ZrSe2/PdS2 van der Waals heterostructure by r2SCAN+rVV10 with HSE06 band edges → conduction-band offset (ZrSe2 minus PdS2) -0.875 eV
Fm-3m KCl(110) on R-3m RbLaO2(10-14), fit 2 by r2SCAN+rVV10 with HSE06 band edges → valence-band offset (KCl minus RbLaO2) -2.06 eV, conduction-band offset (KCl minus RbLaO2) -0.212 eV
tetragonal ZnF2(100) on top of orthorhombic Ag2SiO3(011) by r2SCAN+rVV10 → work of separation W_sep 0.839 J m-2, shortest interatomic distance across the interface 2.00 angstrom, interface dipole Δ 1.41 eV
orthorhombic Ni2Si(001) on top of B3 AlSb(110) by r2SCAN+rVV10 (remark: this method failed a lab check: work of separation) → work of separation W_sep 2.14 J m-2
amorphous BeTiO3 on GaN by r2SCAN with hybrid band edges (remark: a learned potential made the glass; this method failed a lab check: barrier for electrons) → ΔEc (barrier for electrons) 0.910 eV
NaCl-type KI(110) on top of chalcopyrite AgAlTe2(110) by r2SCAN+rVV10 → work of separation W_sep 0.287 J m-2, shortest interatomic distance across the interface 2.67 angstrom, interface dipole Δ -1.41 eV
Ba7SrPb4Ti4O24 [Pmm2] by DFT (r2SCAN) → ρ 7.03 g/cc, decomposition energy (negative if stable) 25 meV per atom, E_coh 5.50 eV/atom
cubic BeS(110) contacted by hexagonal Ti3Se4(10-10) by r2SCAN+rVV10 with HSE06 band edges (remark: this method failed a lab check: a barrier's change between two metals on one substrate) → electron injection barrier 0.892 eV, hole injection barrier 3.19 eV
α-CaF2(111)/high-temperature hexagonal BaAl2O4(0001) stack by r2SCAN+rVV10 with HSE06 band edges → valence-band offset (CaF2 minus BaAl2O4) -2.42 eV, conduction-band offset (CaF2 minus BaAl2O4) 1.44 eV
V3Re4Co [Im-3m] by DFT (r2SCAN) → maximum local moment m_max 1.81 Bohr magnetons, Js 0.25 T, absolute spin polarisation at the Fermi level 29 %, E(lowest non-FM order) − E(FM) 25 meV per magnetic atom
orthorhombic YGe3(010) on top of B1 MgO(100), lattice match 2 by r2SCAN+rVV10 → shortest interatomic distance across the interface 2.49 angstrom, interface dipole Δ 1.54 eV
InxGa1−xAs (x = 0.25)/InxAl1−xP (x = 0.5625) heterojunction, coherently strained to (001)-oriented In0.25Ga0.75As by HSE06 + SOC → conduction-band offset (In0.5625Al0.4375P minus In0.25Ga0.75As) 0.527 eV, valence-band offset (In0.25Ga0.75As minus In0.5625Al0.4375P) 0.669 eV, calculated bandgap of In0.25Ga0.75As 0.883 eV, calculated bandgap of In0.5625Al0.4375P 2.08 eV